ordered Sn0.25Ge0.75Te (space group R3m), neutral Te-on-Ge antisite, cell size N_atoms = 32 / HSE06 / calculated occupied-unoccupied gap 0.000 eV
B-tantalum pentoxide (space group C2/c), Ir incorporated on the Ta sublattice, 1/8 substitution / PBEsol / calculated occupied-unoccupied gap 0.000 eV
SnTeS4 (space group Pmn21), Ga incorporated on the Te sublattice, 1/4 substitution / LDA / calculated occupied-unoccupied gap 0.000 eV
Y5Sc3As8 (space group R-3m), neutral Sc-on-Y antisite (site 2 of 3), cell size N_atoms = 32 / mBEEF / calculated occupied-unoccupied gap 0.000 eV
MgCd2S2Se (space group Imm2), Sb incorporated on the Se sublattice, 1/5 substitution / PBEsol / calculated occupied-unoccupied gap 0.225 eV
BaMnP2Se8 (space group P-3), Sb substituting for P, 1 in 6 / HLE17 / calculated occupied-unoccupied gap 0.000 eV
InGaAl2Sb4 (space group Amm2), neutral Sb vacancy (site 2 of 6), 32-atom cell / HSE06 / calculated occupied-unoccupied gap 0.000 eV
stannite-type Cu2CdSiTe4, Bi incorporated on the Cd sublattice, 1/4 substitution / TM / calculated occupied-unoccupied gap 0.000 eV
W3Se2Te4 (space group P3m1), N incorporated on the Se sublattice (site 2 of 2), 1/8 substitution / LDA (remark: doubtful: the moment doesn't fit the electron count, so bands are partly filled on this k-mesh) / calculated occupied-unoccupied gap 0.000 eV
MnHfAs2O8 (space group I-4m2), neutral Mn-on-As antisite (site 2 of 2), cell size N_atoms = 36 / GW (G0W0 from r²SCAN) (remark: not the ground state) / calculated occupied-unoccupied gap 2.118 eV
Pb2SeTe (space group P2/m), Sb substituting for Se (site 2 of 2), 1 in 6 / MS0 / calculated occupied-unoccupied gap 0.000 eV
Ca2LaBiO6 (space group R-3), S incorporated on the O sublattice, 16.7% S doping / r²SCAN+rVV10 / calculated occupied-unoccupied gap 1.721 eV